First-principles data

crystal	space group	theory	result
PdAu6Al2	C2/m	DFT (r2SCAN)	closest Au–Al contact distance 2.58 Å; closest Pd–Al contact distance 2.66 Å
Fe10OF19	Amm2	r²SCAN+U	closest Fe–O contact distance 1.82 Å; closest Fe–F contact distance 1.99 Å
C12H15ClN2O5	P-1	r²SCAN+rVV10	closest C–Cl contact distance 1.73 Å
BaPdSn	P213	DFT (r2SCAN)	closest Pd–Sn contact distance 2.59 Å; closest Ba–Pd contact distance 3.29 Å
CsTl2BiBr6	R3	r²SCAN+rVV10	closest Bi–Br contact distance 2.87 Å; closest Tl–Br contact distance 3.24 Å; closest Cs–Br contact distance 3.48 Å
HfZr2Sn2	P4/mbm	DFT (r2SCAN)	closest Zr–Sn contact distance 2.88 Å; closest Hf–Sn contact distance 2.96 Å
SrP2S6	C2/c	r²SCAN+rVV10	closest P–S contact distance 1.95 Å; closest Sr–S contact distance 3.00 Å
BaNiZn3	Pm-3m	DFT (r2SCAN)	closest Ni–Zn contact distance 2.36 Å; closest Ba–Zn contact distance 3.34 Å
BaSr3In4	P4/mmm	DFT (r2SCAN)	closest Sr–In contact distance 3.47 Å; closest Ba–In contact distance 3.65 Å
ZrCoAl	Pnma	DFT (r2SCAN)	closest Co–Al contact distance 2.47 Å; closest Zr–Co contact distance 2.54 Å
Ca5Sn4	Pnma	DFT (r2SCAN)	smallest tin–tin separation d_min 2.86 Å; closest Ca–Sn contact distance 3.17 Å
NdCuAl3	I4mm	DFT (r2SCAN)	closest Cu–Al contact distance 2.38 Å; closest Nd–Al contact distance 3.14 Å